Computed values

formula	symmetry	method	excess enthalpy over a mechanical mixture of P-3m1 BaCaAu2Sb2 and P-3m1 BaCaAu2Bi2 [meV atom⁻¹]
Ba2Ca2Au4BiSb3	Cm, #8	r²SCAN	1.826